DFT results

Crystal & Case & Method & Remark & Thermodynamic transition level ε(+1/0) relative to the valence band maximum of amorphous ZrO$_{2}$ [eV] \\
\hline
vacant O site near the boundary between non-crystalline ZrO$_{2}$ and non-crystalline Al$_{2}$O$_{3}$ & site in the amorphous ZrO$_{2}$ film, 5.6 Å off interface 2, CN = 3 (Zr) & HISS & one site in one model; a nearby site is lower; a lower state of another sort isn't counted; the same calculation in HSE06 missed its lab check & 4.35 \\